Calculated properties

| compound | method | d(Ti_ads–N_surf), shortest [Å] | shortest Ti(adsorbate)–Ti(surface) bond length [Å] | d(F_ads–Ti_surf), shortest [Å] | d(N_ads–Ti_surf), shortest [Å] | longest Ti–F bond in the adsorbed species [Å] | length of the Ti–N bond in the adsorbed state [Å] |
|---|---|---|---|---|---|---|---|
| TiNF3 adsorbed on N/Ti-terminated TiN(100) | rev-vdW-DF2 | 1.95 | 2.75 | 2.01 | 1.83 | 2.12 | 1.77 |